Computed values

Calculations on an F atom (bonded to Hf, and to Hf of the surface; one of 3 alike) of intact adsorbed HfF4 on amorphous HfO₂ surface at a coverage of 6.7 OH per nm² (at a coverage of 0.84/nm²) with r2SCAN ΔSCF on r2SCAN+rVV10 geometries (remark: its lab check passed, but had no case like this; one small patch, and a learned potential made the glass) yield a F 1s binding energy (referenced to the vacuum level of the adsorbate-free surface, calibrated to one measured line) of 689.36 eV. Calculations on an F atom (in C5HF6O2, which has no bond to the surface; bonded to C; one of 6 alike) of reacted hexafluoroacetylacetone (enol) (split into C5HF6O2 (with no bond to the surface) and H (on O)) on hydroxylated α-Al₂O₃(0001) (15.3 bridging OH/nm²) (at a coverage of 0.73/nm²) with HSE06 ΔSCF on r2SCAN+rVV10 geometries (remark: its lab check passed, but had no case like this; other products may be lower) yield a F 1s binding energy (referenced to the vacuum level of the adsorbate-free surface, calibrated to one measured line) of 692.56 eV.